Simulation summary

Calculations on the Zn + Ba system (two neutral atoms in free space) (state: lowest found, energy reference: free atoms) with scalar-relativistic ωB97M-V (remark: not checked against measurements) yield a two-body interaction energy at 1.3 Å separation of 52.35 eV, a two-body interaction energy at 1.4 Å separation of 36.25 eV, a two-body interaction energy at 1.5 Å separation of 25.42 eV, a two-body interaction energy at 1.6 Å separation of 18.07 eV, a two-body interaction energy at 1.8 Å separation of 9.599 eV and a two-body interaction energy at 2 Å separation of 5.448 eV.
With scalar-relativistic Hartree-Fock, we obtain for the Si + Mn system (two neutral atoms in free space) (state: lowest found, energy reference: free atoms) (remark: not checked against measurements) a two-body interaction energy at 0.45 Å separation of 984.1 eV, a two-body interaction energy at 0.5 Å separation of 733.0 eV, a two-body interaction energy at 0.6 Å separation of 434.7 eV, a two-body interaction energy at 0.7 Å separation of 273.0 eV, a two-body interaction energy at 0.8 Å separation of 170.1 eV and a two-body interaction energy at 0.9 Å separation of 105.2 eV.
Calculations on the F + La system (two neutral atoms in free space) (state: lowest found, energy reference: free atoms) with scalar-relativistic CCSD(T) (remark: not checked against measurements; the basis may hold a barely bound electron too tightly) yield a two-body interaction energy at 0.35 Å separation of 2548.8 eV.
Calculations on the Li + Cr system (two neutral atoms in free space) (state: lowest found, energy reference: free atoms) with scalar-relativistic CCSD(T) (remark: not checked against measurements) yield a two-body interaction energy at 0.7 Å separation of 68.57 eV, a two-body interaction energy at 0.8 Å separation of 42.62 eV, a two-body interaction energy at 0.9 Å separation of 26.68 eV, a two-body interaction energy at 1 Å separation of 17.19 eV, a two-body interaction energy at 1.1 Å separation of 11.67 eV and a two-body interaction energy at 1.2 Å separation of 8.206 eV.
Calculations on the Rh + Te system (two neutral atoms in free space) (state: lowest found, energy reference: free atoms) with scalar-relativistic ωB97M-V (remark: not checked against measurements) yield a two-body interaction energy at 0.8 Å separation of 650.7 eV, a two-body interaction energy at 0.9 Å separation of 409.2 eV, a two-body interaction energy at 1 Å separation of 263.6 eV, a two-body interaction energy at 1.1 Å separation of 171.4 eV, a two-body interaction energy at 1.2 Å separation of 110.0 eV and a two-body interaction energy at 1.3 Å separation of 70.07 eV.
With scalar-relativistic LDA, we obtain for the Cl + Ba system (two neutral atoms in free space) (state: lowest found, energy reference: free atoms) (remark: not checked against measurements) a two-body interaction energy at 0.25 Å separation of 9722.0 eV, a two-body interaction energy at 0.3 Å separation of 6391.0 eV, a two-body interaction energy at 0.35 Å separation of 4301.0 eV, a two-body interaction energy at 0.4 Å separation of 3014.7 eV, a two-body interaction energy at 0.45 Å separation of 2192.0 eV and a two-body interaction energy at 0.5 Å separation of 1641.2 eV.
With scalar-relativistic MP2, we obtain for an isolated pair of neutral I and Pt atoms (lowest electronic state found, relative to the separate atoms) (remark: not checked against measurements; lacks spin-orbit coupling, which matters here) a two-body interaction energy at 1.2 Å separation of 137.7 eV, a two-body interaction energy at 1.3 Å separation of 87.43 eV, a two-body interaction energy at 1.4 Å separation of 54.66 eV, a two-body interaction energy at 1.5 Å separation of 33.53 eV, a two-body interaction energy at 1.6 Å separation of 19.83 eV and a two-body interaction energy at 1.8 Å separation of 5.226 eV.
Calculations on an isolated pair of neutral Mg and Al atoms (lowest electronic state found, relative to the separate atoms) with scalar-relativistic PBE0 (remark: not checked against measurements) yield a two-body interaction energy at 1.4 Å separation of 12.48 eV, a two-body interaction energy at 1.5 Å separation of 9.435 eV, a two-body interaction energy at 1.6 Å separation of 7.076 eV, a two-body interaction energy at 1.8 Å separation of 3.836 eV, a two-body interaction energy at 2 Å separation of 1.939 eV and a two-body interaction energy at 2.2 Å separation of 0.633 eV.
Calculations on an isolated pair of neutral C and In atoms (lowest electronic state found, relative to the separate atoms) with scalar-relativistic r²SCAN (remark: not checked against measurements) yield a two-body interaction energy at 0.45 Å separation of 843.8 eV, a two-body interaction energy at 0.5 Å separation of 630.8 eV, a two-body interaction energy at 0.6 Å separation of 354.8 eV, a two-body interaction energy at 0.7 Å separation of 204.2 eV, a two-body interaction energy at 0.8 Å separation of 122.2 eV and a two-body interaction energy at 0.9 Å separation of 75.76 eV.
Calculations on the Ga + Sr system (two neutral atoms in free space) (state: lowest found, energy reference: free atoms) with scalar-relativistic MP2 (remark: not checked against measurements) yield a two-body interaction energy at 0.4 Å separation of 3586.7 eV, a two-body interaction energy at 0.45 Å separation of 2557.3 eV, a two-body interaction energy at 0.5 Å separation of 1873.9 eV, a two-body interaction energy at 0.6 Å separation of 1061.8 eV, a two-body interaction energy at 0.7 Å separation of 585.2 eV and a two-body interaction energy at 0.8 Å separation of 343.1 eV.
With scalar-relativistic Hartree-Fock, we obtain for an isolated pair of neutral Mo and Ru atoms (lowest electronic state found, relative to the separate atoms) (remark: not checked against measurements) a two-body interaction energy at 1.3 Å separation of 41.32 eV, a two-body interaction energy at 1.4 Å separation of 24.99 eV, a two-body interaction energy at 1.5 Å separation of 15.38 eV, a two-body interaction energy at 1.6 Å separation of 9.947 eV, a two-body interaction energy at 1.8 Å separation of 5.375 eV and a two-body interaction energy at 2 Å separation of 3.244 eV.
With scalar-relativistic ωB97M-V, we obtain for the Na + Ca system (two neutral atoms in free space) (state: lowest found, energy reference: free atoms) (remark: not checked against measurements) a two-body interaction energy at 0.9 Å separation of 88.06 eV, a two-body interaction energy at 1 Å separation of 62.69 eV, a two-body interaction energy at 1.1 Å separation of 44.41 eV, a two-body interaction energy at 1.2 Å separation of 31.18 eV, a two-body interaction energy at 1.3 Å separation of 21.96 eV and a two-body interaction energy at 1.4 Å separation of 15.62 eV.
With scalar-relativistic CCSD(T), we obtain for the N + I system (two neutral atoms in free space) (state: lowest found, energy reference: free atoms) (remark: not checked against measurements) a two-body interaction energy at 0.2 Å separation of 6940.8 eV, a two-body interaction energy at 0.25 Å separation of 4290.5 eV, a two-body interaction energy at 0.3 Å separation of 2825.6 eV, a two-body interaction energy at 0.45 Å separation of 1052.8 eV, a two-body interaction energy at 0.5 Å separation of 782.2 eV and a two-body interaction energy at 0.6 Å separation of 446.1 eV.
Calculations on the C + Zr system (two neutral atoms in free space) (state: lowest found, energy reference: free atoms) with scalar-relativistic ωB97M-V (remark: not checked against measurements) yield a two-body interaction energy at 0.125 Å separation of 11120.5 eV, a two-body interaction energy at 0.15 Å separation of 8024.4 eV, a two-body interaction energy at 0.2 Å separation of 4683.2 eV, a two-body interaction energy at 0.25 Å separation of 3037.7 eV, a two-body interaction energy at 0.3 Å separation of 2034.4 eV and a two-body interaction energy at 0.35 Å separation of 1393.3 eV.
With scalar-relativistic ωB97M-V, we obtain for the Cl + Hg system (two neutral atoms in free space) (state: lowest found, energy reference: free atoms) (remark: not checked against measurements) a two-body interaction energy at 1.3 Å separation of 41.37 eV, a two-body interaction energy at 1.4 Å separation of 26.81 eV, a two-body interaction energy at 1.5 Å separation of 17.01 eV, a two-body interaction energy at 1.6 Å separation of 10.42 eV, a two-body interaction energy at 1.8 Å separation of 3.124 eV and a two-body interaction energy at 2 Å separation of 0.075 eV.
With scalar-relativistic ωB97M-V, we obtain for the Ca + Kr system (two neutral atoms in free space) (state: lowest found, energy reference: free atoms) (remark: not checked against measurements) a two-body interaction energy at 0.25 Å separation of 7862.5 eV, a two-body interaction energy at 0.3 Å separation of 5139.3 eV, a two-body interaction energy at 0.35 Å separation of 3564.9 eV, a two-body interaction energy at 0.4 Å separation of 2552.7 eV, a two-body interaction energy at 0.45 Å separation of 1802.8 eV and a two-body interaction energy at 0.5 Å separation of 1307.0 eV.
Calculations on the P + Kr system (two neutral atoms in free space) (state: lowest found, energy reference: free atoms) with scalar-relativistic LDA (remark: not checked against measurements) yield a two-body interaction energy at 3 Å separation of 0.031 eV, a two-body interaction energy at 3.25 Å separation of -0.041 eV and a two-body interaction energy at 3.5 Å separation of -0.057 eV.
With scalar-relativistic CCSD(T), we obtain for an isolated pair of neutral Mo and Ba atoms (lowest electronic state found, relative to the separate atoms) (remark: not checked against measurements) a two-body interaction energy at 1.4 Å separation of 51.63 eV, a two-body interaction energy at 1.5 Å separation of 33.34 eV, a two-body interaction energy at 1.6 Å separation of 21.19 eV, a two-body interaction energy at 1.8 Å separation of 7.962 eV and a two-body interaction energy at 2.6 Å separation of 0.070 eV.
With scalar-relativistic Hartree-Fock, we obtain for an isolated pair of neutral Nb and In atoms (lowest electronic state found, relative to the separate atoms) (remark: not checked against measurements) a two-body interaction energy at 0.8 Å separation of 588.8 eV, a two-body interaction energy at 0.9 Å separation of 360.5 eV, a two-body interaction energy at 1 Å separation of 230.4 eV, a two-body interaction energy at 1.1 Å separation of 152.7 eV, a two-body interaction energy at 1.2 Å separation of 103.8 eV and a two-body interaction energy at 1.3 Å separation of 71.60 eV.
With scalar-relativistic Hartree-Fock, we obtain for an isolated pair of neutral Ar and Cd atoms (lowest electronic state found, relative to the separate atoms) (remark: not checked against measurements; the basis may hold a barely bound electron too tightly) a two-body interaction energy at 0.45 Å separation of 2103.5 eV.
With scalar-relativistic Hartree-Fock, we obtain for the S + Te system (two neutral atoms in free space) (state: lowest found, energy reference: free atoms) (remark: not checked against measurements) a two-body interaction energy at 2.2 Å separation of -1.392 eV.
Calculations on the Fe + Ru system (two neutral atoms in free space) (state: lowest found, energy reference: free atoms) with scalar-relativistic r²SCAN (remark: not checked against measurements) yield a two-body interaction energy at 2 Å separation of -2.404 eV.
With scalar-relativistic LDA, we obtain for the B + Xe system (two neutral atoms in free space) (state: lowest found, energy reference: free atoms) (remark: not checked against measurements) a two-body interaction energy at 0.45 Å separation of 806.8 eV, a two-body interaction energy at 0.5 Å separation of 609.9 eV, a two-body interaction energy at 0.6 Å separation of 357.8 eV, a two-body interaction energy at 0.7 Å separation of 220.0 eV, a two-body interaction energy at 0.8 Å separation of 142.4 eV and a two-body interaction energy at 0.9 Å separation of 95.81 eV.
Calculations on the Ne + I system (two neutral atoms in free space) (state: lowest found, energy reference: free atoms) with scalar-relativistic r²SCAN (remark: not checked against measurements) yield a two-body interaction energy at 1.8 Å separation of 4.253 eV, a two-body interaction energy at 2 Å separation of 2.119 eV, a two-body interaction energy at 2.2 Å separation of 1.022 eV, a two-body interaction energy at 2.4 Å separation of 0.472 eV, a two-body interaction energy at 2.6 Å separation of 0.204 eV and a two-body interaction energy at 2.8 Å separation of 0.077 eV.
Calculations on the Ge + Bi system (two neutral atoms in free space) (state: lowest found, energy reference: free atoms) with scalar-relativistic Hartree-Fock (remark: not checked against measurements) yield a two-body interaction energy at 0.8 Å separation of 600.2 eV, a two-body interaction energy at 0.9 Å separation of 369.6 eV and a two-body interaction energy at 1 Å separation of 229.8 eV.
With scalar-relativistic CCSD(T), we obtain for an isolated pair of neutral Mn and Sr atoms (lowest electronic state found, relative to the separate atoms) (remark: not checked against measurements) a two-body interaction energy at 0.35 Å separation of 4352.6 eV, a two-body interaction energy at 0.4 Å separation of 2991.2 eV, a two-body interaction energy at 0.45 Å separation of 2140.6 eV, a two-body interaction energy at 0.5 Å separation of 1574.6 eV, a two-body interaction energy at 0.6 Å separation of 890.3 eV and a two-body interaction energy at 0.7 Å separation of 525.7 eV.
With scalar-relativistic PBE0, we obtain for the Pt + Au system (two neutral atoms in free space) (state: lowest found, energy reference: free atoms) (remark: not checked against measurements; lacks spin-orbit coupling, which matters here) a two-body interaction energy at 1.2 Å separation of 138.9 eV, a two-body interaction energy at 1.3 Å separation of 89.27 eV, a two-body interaction energy at 1.4 Å separation of 56.78 eV, a two-body interaction energy at 1.5 Å separation of 35.68 eV, a two-body interaction energy at 1.6 Å separation of 21.96 eV and a two-body interaction energy at 1.8 Å separation of 7.119 eV.
With scalar-relativistic MP2, we obtain for the Mo + Ag system (two neutral atoms in free space) (state: lowest found, energy reference: free atoms) (remark: not checked against measurements) a two-body interaction energy at 1.6 Å separation of 15.05 eV, a two-body interaction energy at 2 Å separation of 1.747 eV, a two-body interaction energy at 2.2 Å separation of -0.231 eV and a two-body interaction energy at 2.4 Å separation of -1.041 eV.
With scalar-relativistic r²SCAN, we obtain for the He + Na system (two neutral atoms in free space) (state: lowest found, energy reference: free atoms) (remark: not checked against measurements) a two-body interaction energy at 1.2 Å separation of 4.384 eV, a two-body interaction energy at 1.3 Å separation of 2.891 eV, a two-body interaction energy at 1.4 Å separation of 1.938 eV, a two-body interaction energy at 1.5 Å separation of 1.329 eV, a two-body interaction energy at 1.6 Å separation of 0.938 eV and a two-body interaction energy at 1.8 Å separation of 0.518 eV.
Calculations on the Si + Ni system (two neutral atoms in free space) (state: lowest found, energy reference: free atoms) with scalar-relativistic MP2 (remark: not checked against measurements; less sure, as one determinant describes the pair poorly) yield a two-body interaction energy at 0.8 Å separation of 150.3 eV.
Calculations on an isolated pair of neutral Ca and Br atoms (lowest electronic state found, relative to the separate atoms) with scalar-relativistic CCSD(T) (remark: not checked against measurements; less sure, as one determinant describes the pair poorly) yield a two-body interaction energy at 1.2 Å separation of 59.70 eV.
With scalar-relativistic ωB97M-V, we obtain for the Ne + Sr system (two neutral atoms in free space) (state: lowest found, energy reference: free atoms) (remark: not checked against measurements) a two-body interaction energy at 1.8 Å separation of 3.234 eV, a two-body interaction energy at 2 Å separation of 1.510 eV, a two-body interaction energy at 2.2 Å separation of 0.762 eV, a two-body interaction energy at 2.4 Å separation of 0.433 eV, a two-body interaction energy at 2.6 Å separation of 0.274 eV and a two-body interaction energy at 2.8 Å separation of 0.183 eV.